First-principles data

CdSiAsP in No. 24
functional: r2SCAN meta-GGA
hole polaron mass: 0.32 m_e

AlGa2AsTe3 in No. 8
functional: r2SCAN+rVV10 and r2SCAN
hole polaron mass: 0.50 m_e

Ba3MgSb2O9 in P63/mmc
functional: r2SCAN meta-GGA
hole polaron mass: 6.4 m_e

ZnMg2TeO6 in No. 146
functional: r2SCAN meta-GGA
hole polaron mass: 11 m_e

4H-zinc sulfide
functional: r2SCAN meta-GGA
hole polaron mass: 1.4 m_e

GaInMgTe4 in No. 82
functional: r2SCAN+rVV10 and r2SCAN
hole polaron mass: 0.75 m_e

Cu2CaO4 in No. 88
functional: r2SCAN meta-GGA
hole polaron mass: 9.0 m_e

Ta2Pt3S8 in Pbam
functional: r2SCAN meta-GGA
hole polaron mass: 1.5 m_e

MgSnAsP in Cc
functional: r2SCAN+rVV10 and r2SCAN
hole polaron mass: 0.45 m_e

Ca2ZnWN4 in Pmn21
functional: r2SCAN meta-GGA
hole polaron mass: 10 m_e

SbSiTe3 in No. 148
functional: r2SCAN+rVV10 and r2SCAN
hole polaron mass: 0.78 m_e

BaLaAgS3 in Cmcm
functional: r2SCAN+rVV10 and r2SCAN
hole polaron mass: 1.5 m_e